Simulation summary

According to DFT-r2SCAN, interstitial O near the interface of amorphous HfO2 on amorphous In2O3 (3.4 Å into the amorphous HfO2 from interface 2, bonded to 3 Hf + 1 O at charge 0, bonded to 3 Hf at charge -2) (remark: one site in one model; one charge is only metastable; its depth differs with its charge; the same calculation in HSE06 missed its lab check) has an E(0/-2) − EV, with EV of amorphous In2O3 of 1.51 eV and an E(-1/-2) − EV, with EV of amorphous In2O3 of 1.30 eV.